DFT results

Q: What does r²SCAN give for a (01-12)-oriented Al8ScY3 surface (space group R3m) (terminated by YSc over 2 Al)?
A: The E_vac − E_F is 3.4 eV.